Calculated properties

formula  symmetry  method  result
LaNi₃Sn₂  P6̄2m  DFT (r2SCAN)  avg. Bader charge (La) 1.51 e; avg. Bader charge (Ni) -0.46 e; avg. Bader charge (Sn) -0.07 e
Y₂Pt₂Al  Immm  DFT (r2SCAN)  number of electrons in occupied 4d states per Y atom 2.0; occupied Y 4d band center relative to the Fermi level -2.72 eV; number of electrons in occupied 5d states per Pt atom 9.0; occupied Pt 5d band center relative to the Fermi level -3.93 eV; number of electrons in occupied 3p states per Al atom 2.4; occupied Al 3p band center relative to the Fermi level -2.94 eV